GaZrSe [P4/nmm] by LDA -> volume 18.3 Å³ per atom
AuScS2 [R3m] by r2SCAN -> calculated bandgap 0.87 eV
LiCd2AlO4 [I-42m] by MACE-MPA-0 (machine-learned potential) -> B0 81 GPa
Ga3InAs2SbP [Pm] by PBEsol -> modulus of rigidity (Hill average) 34.15 GPa, E_Hill 86.46 GPa, ω_max(Γ) of the simulation cell 317.6 cm-1, energy relative to the composition-weighted average of InGa3As2Sb2 and InGa3As2P2 in their Amm2 forms 23.97 meV per atom, Poisson's ratio (Hill) 0.266, HV (empirical estimate) 5.157 GPa
Sn3S2I2 [C2/m] by r2SCAN -> theoretical density 4.611 g/cm³, mean NN distance 2.802 angstrom, a 13.44 angstrom, lattice constant b 4.230 angstrom, lattice constant c 8.667 angstrom, angle between the a and c axes of the conventional cell 99.82 degrees
Ag2Ga2SSe3 [R3m], on the lattice of In2Ga2SSe3 by LDA -> density of states within about 0.2 eV of the Fermi energy 0.678 states/eV per atom
CdRhMg4 [P4/mmm] by HSE06 (remark: without LO-TO splitting) -> highest phonon wavenumber at q = 0 (without LO–TO splitting) 345 cm-1
Ga2In2N3Sb [R3m], at a pressure of 16 GPa by r2SCAN (remark: doubtful: the cell may not be fully relaxed) -> density of states within about 0.2 eV of the Fermi energy 0.250 states/eV per atom
C11b AlCr2 [I4/mmm], +2% axial strain along [100] at fixed cross-section by HSE06 (remark: without LO-TO splitting) -> highest phonon wavenumber at q = 0 (without LO–TO splitting) 430 cm-1
Ca2Au2SeTeF2 [P4mm] by HSE06 (remark: without LO-TO splitting) -> highest phonon wavenumber at q = 0 (without LO–TO splitting) 287 cm-1
BaSbAs [Amm2], at 1.5 GPa by r2SCAN -> a 4.449 angstrom, lattice constant b 19.45 angstrom, lattice constant c 4.382 angstrom, theoretical density 5.849 g/cm³, mean NN distance 2.949 angstrom, minimum first-shell coordination distance d_min of Sb 2.920 angstrom
NbPb2YO6 [C2/m] by LDA -> formation energy from the elements -2.62 eV per atom
CuAl2 [Pmmm] by HSE06 -> calculated bandgap 0.00 eV [lab value: CuAl2 (CuAl2 type, I4/mcm): band gap 0 eV (a metal, no gap)]
Mo3Ta5 [P4/mmm] by EAM (force field) -> min. optical phonon freq. at Γ (imag. as negative) 58.78 cm-1
Zn2Cd2S3Se [P3m1] by LDA -> volume 21.7 Å³ per atom
RbK3Cl4 [Cmmm] by DD-PBE0 -> calculated minimum direct band gap 8.763 eV